First-principles data

Task: estimate the r²SCAN+rVV10 result for C13H13AgN4O3S (P-1, No. 2).
Answer: Pugh's ratio B/G 3.00, P-wave velocity VP 3.57 km s⁻¹, transverse elastic wave velocity vt 1.71 km s⁻¹, average acoustic velocity 1.93 km s⁻¹, Debye temperature θD 268 K and κ_min 0.85 W/m·K

Q: What does r2SCAN give for BaPt3Ge2 (C2/m, No. 12)?
A: The volume-specific absorption cross-section σ_abs/V of a small sphere in H₂O (400–700 nm) is 21 μm²/μm³ and the volume-specific absorption cross-section σ_abs/V of a small sphere in H₂O (700–1350 nm) is 5.5 μm²/μm³.

Q: What does r²SCAN+U give for CrV5(PO4)6 (P1, No. 1)?
A: The ⟨q_Bader⟩(Cr) is 2.00 e, the ⟨q_Bader⟩(V) is 2.06 e, the ⟨q_Bader⟩(P) is 3.90 e and the ⟨q_Bader⟩(O) is -1.49 e.

Q: What does HSE06 give for Ga2GeTe4 (I-42m, No. 121)?
A: The computed bandgap is 0.19 eV.

Task: estimate the r²SCAN+rVV10 shifted to the HSE06 gap result for Cm2PoS2 (P-3m1, No. 164).
Answer: refractive index for 589 nm light polarised normal to the c axis 3.04 and refractive index nc at 589 nm 3.03

Q: What does r²SCAN shifted to the HSE06 gap give for BaMo2O5(SeO3)2 (Cmc21)?
A: The a-axis refractive index at 589 nm is 2.04, the index of refraction for b-polarized light (589 nm) is 2.03 and the refractive index nc at 589 nm is 2.08.

Task: estimate the r²SCAN+rVV10 result for Sn2SeCl2 (R-3m, No. 166).
Answer: average volume per atom 28.5 Å^3/atom

Q: What does r2SCAN give for HT-TiPtGe (Pnma)?
A: The D(EF) with spin-orbit interaction is 0.12 per eV per atom.